DFT results

When Al/Ru-terminated RuAl(110) with C in a subsurface interstitial position (1.3 C atoms/nm², lowest-energy site 2.15–4.3 Å below the surface) is calculated with rev-vdW-DF2 (remark: this method missed its lab check on pure metals), the absorption energy (C taken from gaseous CH4 minus 2 H2, negative if exothermic) is 2.13 eV and the energy relative to C on the surface is 0.93 eV. We ran BEEF-vdW on rescaled rev-vdW-DF2 geometries on subsurface interstitial H under the N-terminated ε-TaN(10-11) surface (1.2 H atoms/nm², most stable site up to 2.15 Å deep) (remark: the same calculation in rev-vdW-DF2 missed its lab check on pure metals) and found that its absorption energy (H taken from gaseous ½ H2, negative if exothermic) is 0.56 eV and its energy relative to H on the surface is 1.39 eV. We ran rev-vdW-DF2 on subsurface interstitial B in stepped Ru(10-15) (1.0 B atoms/nm², lowest-energy site 2.15–4.3 Å below the surface) (remark: this method missed its lab check on pure metals) and found that its absorption energy (B taken from gaseous BH3 minus 3/2 H2, negative if exothermic) is -0.10 eV and its energy relative to B on the surface is 1.75 eV. We ran RPBE on rescaled rev-vdW-DF2 geometries on Al/Rh-terminated RhAl(110) with S in a subsurface interstitial position (1.3 S atoms/nm², lowest-energy site 2.15–4.3 Å below the surface) (remark: the same calculation in rev-vdW-DF2 missed its lab check on pure metals; metastable, as a structure with a displaced host atom lies lower) and found that its absorption energy (S taken from gaseous H2S minus H2, negative if exothermic) is 5.01 eV and its energy relative to S on the surface is 6.12 eV. When interstitial B in the subsurface of Al-terminated θ-CuAl2(001) (1.4 B atoms/nm², lowest-energy site 2.15–5 Å below the surface) is calculated with r²SCAN+rVV10 on rescaled rev-vdW-DF2 geometries (remark: the same calculation in rev-vdW-DF2 missed its lab check on pure metals), the absorption energy (B taken from gaseous BH3 minus 3/2 H2, negative if exothermic) is 0.13 eV and the energy relative to B on the surface is 0.23 eV. We ran rev-vdW-DF2 on subsurface F interstitial in Si/Ti-terminated C54-TiSi2(131) (with a < b < c, F at 1.4 atoms/nm², most stable configuration at most 2.15 Å beneath the surface) (remark: this method missed its lab check on pure metals; a host atom moved far off its site; metastable, as a structure with a displaced host atom lies lower) and found that its absorption energy (F taken from gaseous HF minus ½ H2, negative if exothermic) is 0.89 eV and its energy relative to F on the surface is 2.94 eV. When subsurface Cl interstitial in Al-terminated γ-TiAl(110) (indices of the four-atom cell, 1.5 Cl atoms/nm², most stable site up to 2.15 Å deep) is calculated with RPBE on rescaled rev-vdW-DF2 geometries (remark: the same calculation in rev-vdW-DF2 missed its lab check on pure metals; metastable, as a structure with a displaced host atom lies lower), the absorption energy (Cl taken from gaseous HCl minus ½ H2, negative if exothermic) is 3.08 eV and the energy relative to Cl on the surface is 4.13 eV. When subsurface interstitial H under the Cu(110) surface (1.8 H atoms/nm², most stable site 2.15 to 4.3 Å deep) is calculated with r²SCAN+rVV10 on rescaled rev-vdW-DF2 geometries, the absorption energy (H taken from gaseous ½ H2, negative if exothermic) is 0.45 eV.